According to r²SCAN, a Ga atom (bonded to 4 O; 2.31 Å from the defect) at interstitial H (charge -1; as a hydroxyl; nearest metals Ga at 2.3 Å, Ga at 2.5 Å, Ga at 2.6 Å, Ga at 2.7 Å and Ga at 2.7 Å) in amorphous In-Ga-O with In:Ga = 1:5 (remark: such values missed their lab check; a learned potential made the glass; metals trap two of the electrons, and in HSE06 such forms are almost never as stable as charge +1; includes a lasting rearrangement of the glass) has a ⁷¹Ga NMR quadrupolar coupling parameter C_Q of -22.2 MHz and a ηQ of 0.36.

At the LDA level, Mg-substituted rocksalt BaO (1 Mg_Ba per 16-f.u. cell) (stress-free, space group R3m, pseudocubic axes a ≤ b ≤ c, single domain at 0 K and fixed strain) (remark: the same calculation in r2SCAN+rVV10 missed its lab check; the cell is polar, so this may be a frozen ferroelectric's response) shows a smallest principal static dielectric constant εs,min of 44.3, a second-largest eigenvalue of the total (electronic + ionic) dielectric tensor of 46.3 and an ε_static (largest eigenvalue) of 46.3.

At the rev-vdW-DF2//r²SCAN+rVV10 level, the reaction HF(g) → HF(surface, split or whole) on structurally rearranged, initially clean (001) face of monoclinic ZrO2 that has adsorbed 11.2 HF molecules per square nanometer (1.07 nm² cell) (remark: not checked against measurements; a rebuilt layer, which a real surface needn't reach) shows an integral reaction energy at this coverage, averaged from zero coverage of -1.54 eV and an interval-averaged reaction energy (coverage from 8.4/nm² to the current coverage) of -1.17 eV.

According to one-shot HSE06 on r²SCAN+rVV10 orbitals and geometries, a slab model of the orthorhombic Pbcn Hf0.5Zr0.5O2 (111) surface (free-standing, 5 cation layers) (indexed on a 4.9 × 5.7 × 5.2 Å cell, Hf and Zr in alternate planes, at +1.5% biaxial strain, bare) (remark: not checked against measurements; it may have no barrier to the lower form; only metastable) has a surface formation energy (mean of both faces, relative to the equally strained crystal) of 1.28 J/m2 and an E − E_bulk(monoclinic P21/c, unstrained) of 495.1 meV per cation.

At the r²SCAN+rVV10 level, the band of the scissor of NH2 bonded to Hf and Si (mixed with the scissor of NH2 bonded to Hf; scissor of NH2 bonded to Si; 2 modes per cell) at the reacting site after the step N-HfCl(NH2)2* + NH3 → N-Hf(NH2)3* + HCl (earlier: HfCl4 binds at N-H and loses Cl as HCl, then NH3 replaces the grafted group's Cl with NH2, releasing HCl (twice)) on β-Si3N4(0001) with 6.0 NH2/nm² and 6.0 NH/nm² (1.5 nm² cell) (remark: not checked against measurements; the product may have lower forms) shows an out-of-plane IR intensity per cell of 0.4 km/mol.

According to B3LYP-D4/C-PCM, the transition state in the aqueous cleavage of the Si-H bond of SiH3-H by HF with H3O⁺ (3 further explicit waters, etchant at 1 mol/L, its parts already together, direct path with no adduct; at this point: Si-F forms, Si-H breaks and 3 H transfers) has an internuclear distance of the scissile Si–H bond to the leaving group of 1.655 Å, a magnitude of the imaginary frequency ν‡ of 247 cm⁻¹, a Si···F distance for the bond being formed of 1.800 Å and an attack angle relative to the bond to the leaving group of 179 degrees.

At the RPBE on rescaled rev-vdW-DF2 geometries level, Nb in place of one Si atom in the top plane of the Ni/Si-terminated NiSi(010) surface (axes b < a < c) (remark: the same calculation in rev-vdW-DF2 missed its lab check on pure metals) shows a reaction energy ΔE for host + Nb(s) → Nb-substituted host + Si(s) of 1.14 eV and an E_segr from a like site at 5.0 Å depth to this site (negative if exothermic) of -0.71 eV.

At the r²SCAN ΔSCF on r²SCAN+rVV10 geometries level, a surface Y atom (bonded to 5 O, and to O of the adsorbate; 1.0 Å below the adsorbate-free surface's top heavy atom; one of 3 alike) beside reacted HCOOH (split into CHO2 (on Y) and H (on O)) on Y2O3(111) (bixbyite, clean surface) (coverage 0.52 per nm²) (remark: its lab check passed, but had no case like this; its calibration, in a metal, may not carry over; other products may be lower; less sure for a transition metal in a compound) shows a binding energy Eb of the yttrium 3d5/2 level with respect to the vacuum level of the surface without adsorbates (calibrated to one measured line) of 161.07 eV.

At the r²SCAN-D4//ωB97X-D3(BJ) level, the exchange reaction In(CH3)3(g) + GeH4(g) → InH(CH3)2(g) + GeH3CH3(g) (remark: not checked against measurements) shows a 298 K reaction enthalpy of -8.0 kJ mol⁻¹.

At the LAK on r²SCAN geometries level, an O atom (bonded to 3 Ga; 3.29 Å from the defect) at interstitial H (charge -1; as H on metal; nearest metals Ga at 1.6 Å, Ga at 1.8 Å, Ga at 3.3 Å, Ga at 3.3 Å and Ga at 3.4 Å) in amorphous Ga2O3 (remark: such values missed their lab check; a learned potential made the glass; usually not the lowest form at this charge) shows a nuclear quadrupole coupling constant C_Q of ¹⁷O of 4.19 MHz.

According to HSE06, a Ti(Hf)-O(i) pair in polar orthorhombic HfO2 [No. 29] (charge +1, spin 1/2, about C1 symmetry) (remark: this charge is never the stable one; the electron may be partly the host's own) has a sum of Hf atomic spin populations of 0.00 electrons, a sum of O atomic spin populations of 1.02 electrons and a sum of Ti atomic spin populations of -0.01 electrons.

At the r²SCAN level, an O atom (bonded to 1 In, 1 Ga and 2 Zn; 2.89 Å from the defect) at interstitial H (charge -1; as a hydroxyl; nearest metals Zn at 2.6 Å, Zn at 2.6 Å, Zn at 2.6 Å, Ga at 2.6 Å and Zn at 2.8 Å) in a-InGaZnO (In:Ga:Zn = 1:3:6) (remark: not checked against measurements; a learned potential made the glass; it may ionize in a larger cell; metals trap two of the electrons, and in HSE06 such forms are almost never as stable as charge +1; includes a lasting rearrangement of the glass; without the cell's charged background, about 0.2 eV higher per unit of positive charge; with the core hole its sign may differ) shows a ΔEB(O 1s, initial state) with respect to the pristine-film O average of -0.19 eV and an initial-state O 1s core-level binding energy shift relative to the same atom in the defect-free structure of 0.39 eV.

At the r²SCAN molecular dynamics level, the recoil ejection of GeCl from the surface of Cl:Si0.5Ge0.5(100)-2×1 with one terminal Cl on each of the two atoms of every dimer (kick along the outward normal to the group GeCl as a whole, which has 3 Ge-Si bonds to the surface and whose Ge lies 2.09 Å below the highest atom, 1.22 nm² cell at 0 K, one trajectory after a recoil of 7.903 eV) shows a vertical displacement of GeCl at 163.48 fs of 3.51 Å and a vertical displacement of GeCl at 211.18 fs of 4.01 Å.

According to HSE06 on r²SCAN geometries, an O atom (bonded to 3 In and 1 Ga; 2.85 Å from the defect) at an O vacancy with one H 3.2 Å away (charge -1; as H on metal; the missing O was bonded to 1 In and 2 Ga; the metals nearest to the vacant site are In at 1.7 Å, Ga at 1.7 Å, Ga at 2.2 Å, Ga at 2.6 Å and Ga at 3.5 Å) in amorphous In-Ga-O with In:Ga = 1:1 (remark: such values missed their lab check; a learned potential made the glass; metals trap two of the electrons, and in HSE06 such forms are almost never as stable as charge +1; includes a lasting rearrangement of the glass) has a nuclear quadrupole coupling constant C_Q of ¹⁷O of -2.59 MHz.

At the PBEsol on r²SCAN geometries level, one impact of a neutral 50 eV Ar atom on α-quartz SiO2(0001) with 9.7 geminal silanols per nm² after 9.7 OH per nm² were exchanged for F (incident along the normal, aimed at a point 0.1 Å from the highest Si atom, on a line that passes 0.91 Å from F 1.3 Å above the top and 0.10 Å from Si at the top, slab at 0 K) (remark: not checked against measurements; one trajectory, not a mean) shows an energy of the relaxed post-impact slab and all outgoing species at rest, relative to the initial slab plus the isolated projectile of 7.14 eV.

At the HSE06 on r²SCAN geometries level, a Ga atom (bonded to 4 O; 3.58 Å from the defect) at interstitial H (charge -1; as H on metal; nearest metals In at 1.8 Å, In at 1.9 Å, Ga at 2.9 Å, Ga at 3.0 Å and Ga at 3.1 Å) in a-InGaZnO (In:Ga:Zn = 3:2:1) (remark: such values missed their lab check; a learned potential made the glass; usually not the lowest form at this charge; includes a lasting rearrangement of the glass; the sign means little, as η is near 1) shows a ⁷¹Ga NMR quadrupolar coupling parameter C_Q of -21.3 MHz.